Relaxed structures from a DFT study of these cases:
- solid Cr(C10H21O)3O (C10H21O has SMILES CC(C)(C)C(C)([O-])C(C)(C)C); molecular crystal
- gaseous Cr(C10H21O)3O (C10H21O has SMILES CC(C)(C)C(C)([O-])C(C)(C)C)

They can include metastable forms, forms that only their symmetry keeps from distorting, and reference structures, such as a clean host or a free molecule. Many lattices were held, and may come from another functional.

The crystal (Cr(C10H21O)3O, net moment 4 μB), relaxed in rev-vdW-DF2 with the lattice free:
{"group": "C2/c", "cell": {"a": 33.612, "b": 8.182, "c": 22.945, "beta": 101.39}, "sites": [["C", "8f", 0.0193, 0.2299, 0.4625], ["C", "8f", 0.0379, 0.329, 0.3685], ["C", "8f", 0.0404, 0.4832, 0.9541], ["C", "8f", 0.0438, 0.0516, 0.1937], ["C", "8f", 0.0463, 0.2879, 0.6497], ["C", "8f", 0.049, 0.3394, 0.4367], ["C", "8f", 0.0695, 0.235, 0.79], ["C", "8f", 0.0825, 0.0327, 0.1126], ["C", "8f", 0.083, 0.0168, 0.6777], ["C", "8f", 0.0859, 0.2107, 0.6835], ["C", "8f", 0.0862, 0.0181, 0.9439], ["C", "8f", 0.0932, 0.4786, 0.742], ["C", "8f", 0.0954, 0.299, 0.4628], ["C", "8f", 0.0973, 0.2908, 0.7481], ["C", "8f", 0.1137, 0.1323, 0.4437], ["C", "8f", 0.1196, 0.0725, 0.2149], ["C", "8f", 0.1219, 0.4423, 0.4493], ["C", "8f", 0.1246, 0.1453, 0.3817], ["C", "8f", 0.1414, 0.2567, 0.7797], ["C", "8f", 0.1532, 0.0931, 0.4883], ["C", "8f", 0.1933, 0.2521, 0.0878], ["C", "8f", 0.2002, 0.4734, 0.1859], ["C", "8f", 0.2111, 0.4608, 0.6285], ["C", "8f", 0.2185, 0.1616, 0.6627], ["C", "8f", 0.2235, 0.1519, 0.3029], ["C", "8f", 0.2249, 0.3909, 0.0917], ["C", "8f", 0.2267, 0.4388, 0.0271], ["C", "8f", 0.2338, 0.1828, 0.8791], ["C", "8f", 0.2399, 0.2476, 0.4082], ["C", "8f", 0.2416, 0.3099, 0.6443], ["Cr", "8f", 0.123, 0.3832, 0.5935], ["H", "8f", 0.007, 0.3778, 0.3537], ["H", "8f", 0.0075, 0.4616, 0.9434], ["H", "8f", 0.0117, 0.2779, 0.052], ["H", "8f", 0.0164, 0.0027, 0.1643], ["H", "8f", 0.019, 0.1025, 0.4477], ["H", "8f", 0.0222, 0.2826, 0.6759], ["H", "8f", 0.0264, 0.2315, 0.5114], ["H", "8f", 0.0351, 0.2246, 0.6075], ["H", "8f", 0.037, 0.2518, 0.7706], ["H", "8f", 0.0377, 0.2029, 0.3519], ["H", "8f", 0.0412, 0.0292, 0.2399], ["H", "8f", 0.0436, 0.1851, 0.1871], ["H", "8f", 0.051, 0.4613, 0.002], ["H", "8f", 0.0511, 0.4167, 0.6396], ["H", "8f", 0.0547, 0.3918, 0.9295], ["H", "8f", 0.0581, 0.0265, 0.5805], ["H", "8f", 0.0582, 0.4026, 0.3467], ["H", "8f", 0.0594, 0.0162, 0.9074], ["H", "8f", 0.0614, 0.4813, 0.23], ["H", "8f", 0.0746, 0.1067, 0.8036], ["H", "8f", 0.076, 0.0315, 0.9864], ["H", "8f", 0.0762, 0.3092, 0.831], ["H", "8f", 0.078, 0.1658, 0.1082], ["H", "8f", 0.0982, 0.1706, 0.3463], ["H", "8f", 0.1038, 0.1286, 0.9377], ["H", "8f", 0.1065, 0.464, 0.2849], ["H", "8f", 0.1095, 0.4732, 0.2086], ["H", "8f", 0.1115, 0.0039, 0.0997], ["H", "8f", 0.1136, 0.479, 0.4023], ["H", "8f", 0.1181, 0.4513, 0.9769], ["H", "8f", 0.119, 0.201, 0.2002], ["H", "8f", 0.1192, 0.0734, 0.2626], ["H", "8f", 0.1375, 0.0271, 0.3715], ["H", "8f", 0.1461, 0.1307, 0.7957], ["H", "8f", 0.147, 0.0586, 0.5319], ["H", "8f", 0.1477, 0.2393, 0.3797], ["H", "8f", 0.1485, 0.0189, 0.2082], ["H", "8f", 0.1493, 0.3378, 0.8187], ["H", "8f", 0.1541, 0.4093, 0.4585], ["H", "8f", 0.1626, 0.2929, 0.0667], ["H", "8f", 0.1627, 0.2809, 0.7502], ["H", "8f", 0.1681, 0.0119, 0.9713], ["H", "8f", 0.1721, 0.4014, 0.1762], ["H", "8f", 0.1748, 0.1956, 0.4951], ["H", "8f", 0.1918, 0.1994, 0.1314], ["H", "8f", 0.1947, 0.1186, 0.6259], ["H", "8f", 0.1958, 0.4271, 0.7161], ["H", "8f", 0.2022, 0.1528, 0.0606], ["H", "8f", 0.2032, 0.259, 0.295], ["H", "8f", 0.2042, 0.1869, 0.701], ["H", "8f", 0.2046, 0.4657, 0.5104], ["H", "8f", 0.205, 0.047, 0.3107], ["H", "8f", 0.2083, 0.1011, 0.8819], ["H", "8f", 0.2181, 0.1594, 0.4199], ["H", "8f", 0.2195, 0.3314, 0.9981], ["H", "8f", 0.2232, 0.3629, 0.3957], ["H", "8f", 0.2243, 0.3939, 0.2098], ["H", "8f", 0.2292, 0.2963, 0.9029], ["H", "8f", 0.2321, 0.2158, 0.8321], ["H", "8f", 0.2345, 0.1291, 0.2615], ["H", "8f", 0.2367, 0.2275, 0.552], ["H", "8f", 0.2402, 0.0607, 0.6754], ["H", "8f", 0.2431, 0.0179, 0.9776], ["O", "8f", 0.0982, 0.2911, 0.5267], ["O", "8f", 0.1052, 0.4356, 0.0939], ["O", "8f", 0.1188, 0.2524, 0.6529], ["O", "8f", 0.1752, 0.393, 0.5901]]}

A free molecule (30 C, 1 Cr, 63 H and 4 O atoms, net moment 1 μB), relaxed in rev-vdW-DF2:
98
pbc="F F F"
H 1.254 -0.852 -3.036
H 2.028 0.402 -4.025
H 0.485 0.737 -3.199
H 0.771 3.03 1.359
H -0.486 3.852 2.303
H -0.893 3.09 0.749
H -2.955 -1.078 0.899
H -4.116 -1.611 -0.331
H -3.201 -0.109 -0.567
H 4.61 -0.158 -3.195
H 3.411 -1.462 -3.357
H 4.803 -1.663 -2.28
H 4.869 -0.779 -0.033
H 3.787 0.527 0.494
H 5.009 0.82 -0.78
H 3.242 -2.408 -0.659
H 2.116 -1.313 0.179
H 1.703 -1.948 -1.425
H 3.71 1.793 -4.037
H 4.827 1.888 -2.648
H 4.098 3.362 -3.309
H 3.976 2.556 -0.323
H 2.25 2.938 -0.104
H 3.291 4.012 -1.062
H 1.843 4.092 -2.783
H 0.631 2.953 -2.147
H 1.326 2.717 -3.773
H -1.882 3.676 3.949
H -1.706 2.282 5.052
H -3.301 2.724 4.422
H -3.718 0.364 3.424
H -2.262 0.014 4.365
H -2.339 -0.45 2.655
H -4.073 2.155 2.209
H -2.948 1.67 0.921
H -2.856 3.302 1.623
H 0.221 3.009 4.789
H 1.466 3.345 3.563
H 1.817 2.25 4.91
H 2.69 0.79 3.26
H 2.101 1.574 1.777
H 1.664 -0.113 2.118
H 1.214 -0.107 4.875
H -0.094 -0.707 3.832
H -0.44 0.467 5.138
H -2.232 0.018 -2.859
H -3.913 -0.496 -2.563
H -3.117 -0.925 -4.085
H -1.551 -2.462 -4.371
H -0.925 -3.589 -3.162
H -0.384 -1.893 -3.16
H -3.857 -3.178 -3.66
H -4.443 -2.945 -2.003
H -3.22 -4.197 -2.358
H -3.569 -4.252 -0.28
H -3.455 -3.305 1.222
H -2.558 -4.824 1.059
H -0.399 -4.962 -0.022
H 0.134 -3.74 -1.196
H -1.294 -4.762 -1.536
H -1.318 -1.953 1.792
H 0.174 -2.382 0.934
H -0.694 -3.612 1.886
O -1.306 1.578 -1.215
O 1.262 0.832 -0.775
O -0.561 0.58 1.398
O -0.814 -1.094 -0.925
C 1.45 0.223 -3.106
C -0.284 2.987 1.656
C -3.138 -1.133 -0.18
C 4.062 -0.934 -2.646
C 4.289 0.091 -0.381
C 2.531 -1.579 -0.804
C 3.905 2.301 -3.081
C 3.084 2.957 -0.817
C 1.552 3.03 -2.743
C -2.232 2.654 4.162
C -2.618 0.327 3.377
C -3.034 2.242 1.854
C 1.032 2.562 4.202
C 1.828 0.871 2.577
C 0.282 0.181 4.361
C -2.952 -0.8 -3.003
C -1.245 -2.553 -3.317
C -3.548 -3.177 -2.601
C -2.886 -3.925 0.514
C -0.752 -4.215 -0.752
C -0.823 -2.746 1.217
C 2.209 0.722 -1.866
C -0.597 1.664 2.376
C -2.021 -1.909 -0.894
C 3.277 -0.384 -1.436
C 2.71 2.217 -2.117
C -2.085 1.712 2.954
C 0.595 1.327 3.386
C -2.43 -2.136 -2.422
C -1.635 -3.193 -0.018
Cr -0.43 0.547 -0.367

A free molecule (30 C, 1 Cr, 63 H and 4 O atoms, net moment 1 μB), relaxed in rev-vdW-DF2:
98
pbc="F F F"
H 1.317 -0.944 -2.963
H 2.008 0.288 -4.039
H 0.443 0.575 -3.237
H -0.747 3.907 2.136
H -1.117 3.052 0.622
H 0.555 3.141 1.207
H -2.844 -1.257 1.007
H -3.997 -1.904 -0.176
H -3.198 -0.348 -0.475
H 4.615 -0.016 -3.188
H 3.517 -1.415 -3.256
H 4.921 -1.437 -2.175
H 4.922 -0.409 0.005
H 3.747 0.844 0.455
H 4.941 1.146 -0.842
H 3.416 -2.189 -0.503
H 2.213 -1.127 0.266
H 1.848 -1.894 -1.292
H 3.583 1.807 -4.145
H 4.684 2.073 -2.766
H 3.851 3.444 -3.519
H 3.771 2.823 -0.485
H 2.021 3.094 -0.295
H 2.99 4.175 -1.319
H 1.546 4.036 -3.043
H 0.418 2.855 -2.333
H 1.136 2.565 -3.94
H -3.447 2.664 4.343
H -2.112 3.7 3.806
H -1.815 2.375 4.967
H -3.693 0.227 3.436
H -2.219 0.053 4.398
H -2.243 -0.504 2.715
H -4.199 1.942 2.168
H -3.055 1.49 0.885
H -3.08 3.152 1.518
H 0.046 3.232 4.641
H 1.251 3.603 3.386
H 1.695 2.599 4.775
H 1.994 1.807 1.67
H 1.689 0.109 2.092
H 2.658 1.137 3.176
H 1.273 0.204 4.85
H 0 -0.537 3.854
H -0.416 0.665 5.113
H -4.249 -3.355 -1.777
H -2.933 -4.494 -2.171
H -3.719 -3.561 -3.456
H -3.182 -1.263 -3.965
H -2.37 -0.214 -2.777
H -3.986 -0.887 -2.433
H -1.536 -2.751 -4.265
H -0.665 -3.639 -3.007
H -0.41 -1.889 -3.198
H -3.242 -4.521 -0.076
H -3.183 -3.51 1.387
H -2.165 -4.954 1.262
H -0.039 -4.971 0.115
H 0.387 -3.736 -1.087
H -0.967 -4.865 -1.389
H -1.142 -1.99 1.881
H 0.359 -2.315 0.992
H -0.379 -3.589 1.994
O -1.417 1.444 -1.272
O 1.199 0.879 -0.826
O -0.59 0.602 1.372
O -0.758 -1.174 -0.884
C 1.44 0.134 -3.11
C -0.491 3.033 1.522
C -3.051 -1.355 -0.064
C 4.127 -0.792 -2.586
C 4.279 0.392 -0.394
C 2.646 -1.425 -0.699
C 3.736 2.388 -3.223
C 2.857 3.127 -1.006
C 1.333 2.961 -2.933
C -2.379 2.666 4.07
C -2.593 0.281 3.394
C -3.174 2.092 1.795
C 0.883 2.82 4.065
C 1.785 1.123 2.504
C 0.316 0.399 4.338
C -3.365 -3.513 -2.413
C -3.009 -1.102 -2.89
C -1.159 -2.688 -3.231
C -2.577 -4.107 0.69
C -0.456 -4.266 -0.622
C -0.597 -2.753 1.31
C 2.156 0.77 -1.908
C -0.695 1.723 2.303
C -1.903 -2.069 -0.792
C 3.303 -0.223 -1.41
C 2.545 2.279 -2.256
C -2.174 1.684 2.902
C 0.53 1.521 3.309
C -2.343 -2.368 -2.298
C -1.4 -3.295 0.107
Cr -0.469 0.508 -0.393
